Calculated properties

| formula | system | theory | remark | result |
|---|---|---|---|---|
| α-cristobalite SiO₂(101) with a single-silanol surface concentration of 4.9 × 10¹⁴ cm⁻² | reaction Ta-O-H* + GaMe3 → Ta-O-GaMe2* + CH4 (next cycle's ligand exchange; following O-H* + TaCl5 → O-TaCl4* + HCl and then O-TaCl4* + H2O → O-TaCl3(OH)* + HCl and then O-TaCl3(OH)* + H2O → O-TaCl2(OH)2* + HCl and then O-TaCl2(OH)2* + H2O → O-TaCl(OH)3* + HCl and then O-TaCl(OH)3* + H2O → O-Ta(OH)4* + HCl; the grafted Ta is bonded to one O and one OH of the surface), periodic cell with a 1.63 nm² cross section | transition-state theory on r2SCAN+rVV10 | this method missed its lab check on barriers; other bonds change too | log10 of the reaction rate per free site (s⁻¹) from the gas phase at 1 Torr and 200 °C 3.1; log10 of the reaction rate per free site (s⁻¹) from the gas phase at 1 Torr and 300 °C 2.4; log10 of the reaction rate per free site (s⁻¹) from the gas phase at 1 Torr and 400 °C 2.0; log10(k/s⁻¹) from the adsorbed state at 100 °C 3.6; log10(k/s⁻¹) from the adsorbed state at 200 °C 5.5; log10(k/s⁻¹) from the adsorbed state at 300 °C 6.6 |
| Si(100)-(2×1), with one H on each dimer atom | etch step (*Si)2SiI2 + HI(g) → (*Si)SiI3 + *SiH (HI breaking the Si-Si back bond; once the site has reacted with 1 HI), 1.18 nm² cell | transition-state theory on r2SCAN+rVV10 | this method missed its lab check on barriers | log10 of the reaction rate per free site in s⁻¹ from the gas phase at 1 Torr and 25 °C -15.5; log10 of the reaction rate per free site in s⁻¹ from the gas phase at 1 Torr and 250 °C -7.6; log10 of the reaction rate per free site in s⁻¹ from the gas phase at 1 Torr and 600 °C -3.3; log10(k/s⁻¹) for barrier crossing from the adsorbed state at 25 °C -8.7; log10(k/s⁻¹) for barrier crossing from the adsorbed state at 250 °C 0.2 |
| β-Si₃N₄(0001) with a mixed termination of 6.0 NH and 6.0 F per nm² | etch step (*N)2SiF2 + COF2(g) → (*N)SiF3 + *N(COF) (COF2 breaking the Si-N back bond; once the site has reacted with 1 HF; the site also has a dative bond to *NH2), periodic slab with a lateral area of 1.50 nm² | transition-state theory on RPBE//r2SCAN+rVV10 | r2SCAN+rVV10 missed its lab check on barriers | log10 of the reaction rate per free site in s⁻¹ from the gas phase at 1 Torr and 25 °C -37.0; log10 of the reaction rate per free site in s⁻¹ from the gas phase at 1 Torr and 250 °C -21.2; log10 of the reaction rate per free site in s⁻¹ from the gas phase at 1 Torr and 600 °C -12.6 |
| Si₀.₅Ge₀.₅(100)-(2×1):H surface (one H per dimer atom) | reaction Si-H* + AlCl3 → Si-AlCl2* + HCl (ligand exchange on a hydrogen-ended surface), 1.22 nm² slab cell | transition-state theory on ωB97M-V//r2SCAN+rVV10 with a CCSD(T) cluster correction | not checked against measurements; one random arrangement of the alloy; the products lie above the transition state | log10 of the reaction rate per free site in s⁻¹ from the gas at 1 Torr and 100 °C -10.3; log10 of the reaction rate per free site in s⁻¹ from the gas at 1 Torr and 200 °C -7.7; log10 of the reaction rate per free site in s⁻¹ from the gas at 1 Torr and 300 °C -6.0; log10 of the reaction rate per free site in s⁻¹ from the gas at 1 Torr and 400 °C -4.7; log10(k/s⁻¹) from the adsorbed state at 100 °C -9.1; log10(k/s⁻¹) from the adsorbed state at 200 °C -4.4 |